La4NiIr3 (space group Pm) by r2SCAN meta-GGA => ρ 8.382 g/cm3, ⟨d_NN⟩ 2.736 Å, a 7.394 Å, lattice constant b 4.262 Å, cell length c 7.860 Å, cell angle beta (conventional cell) 107.7 degrees
orthorhombic Ba₂ZnO₃ (space group Immm, orthorhombic) by r2SCAN meta-GGA => ρ 6.317 g/cm3, ⟨d_NN⟩ 2.371 Å, a 3.459 Å, lattice constant b 5.320 Å, cell length c 11.09 Å, ⟨d⟩ from the Ba site to its 6 NNs 2.695 Å
Mg4Te3Se (space group P63mc) by r2SCAN meta-GGA => ρ 3.661 g/cm3, ⟨d_NN⟩ 2.663 Å, a 8.965 Å, cell length c 7.286 Å, mean bond length at the Te site for 4-fold coordination 2.792 Å, mean bond length at the Se site for 4-fold coordination 2.597 Å
SnSi7Ge2 (space group Cm) by r2SCAN meta-GGA => ρ 3.495 g/cm3, ⟨d_NN⟩ 2.382 Å, a 20.56 Å, lattice constant b 3.952 Å, cell length c 5.598 Å, cell angle beta (conventional cell) 105.8 degrees
rhombohedral CsNa₂Bi (space group R3̄m, rhombohedral) by HSE06 hybrid DFT => ρ 3.902 g/cm3, ⟨d_NN⟩ 3.358 Å, a 5.459 Å, cell length c 19.19 Å, ⟨d⟩ from the Bi site to its 6 NNs 3.210 Å
orthorhombic W₄SiC₃ (space group Fmm2, orthorhombic) by r2SCAN meta-GGA => ρ 14.22 g/cm3, ⟨d_NN⟩ 2.251 Å, a 5.915 Å, lattice constant b 5.986 Å, cell length c 10.55 Å, mean bond length at the C site for 6-fold coordination 2.267 Å
tetragonal YVO₄ (space group P4/nbm, tetragonal) by r2SCAN meta-GGA => ρ 4.829 g/cm3, ⟨d_NN⟩ 1.837 Å, a 5.442 Å, cell length c 4.734 Å, shortest V nearest-neighbor distance 1.730 Å [measured: YVO4 (I41/amd): density = 4.22 g/cm³ (298 K)]
rhombohedral WReTe₄ (space group R3m, rhombohedral) by r2SCAN+rVV10 => ρ 9.317 g/cm3, ⟨d_NN⟩ 2.705 Å, a 3.622 Å, cell length c 41.44 Å, ⟨d⟩ from the Re site to its 6 NNs 2.674 Å